DFT results

formula & symmetry & method & remark & formation energy from the elements [eV per atom] \\
\hline
Zr12Al5TlN6 & P-62m & r2SCAN meta-GGA & - & -1.21 \\
PtRu$_3$ & Imm2, #44 & DFT (PBEsol) & - & 0.05 \\
GaAuClBr$_3$ & P1, #1 & PBEsol+D3 & doubtful: it includes the strain energy of another functional's geometry & -0.72 \\
NbRe3Se6Te2 & P3m1 & r2SCAN+D3(BJ) & - & -0.27 \\
Ge$_2$BiSbSe$_6$ & Cm, #8 & PET-MAD-S 1.6 (machine-learned potential) & - & -0.20 \\
Sb2InSn & Cmmm & HSE06 hybrid DFT & - & 0.02 \\
B$_5$AlN$_4$As$_2$ & R3, #146 & r2SCAN meta-GGA & - & -0.47 \\
LaSiO & R-3m, #166 & HSE06 hybrid DFT & doubtful: it includes the strain energy of another functional's geometry & -2.24 \\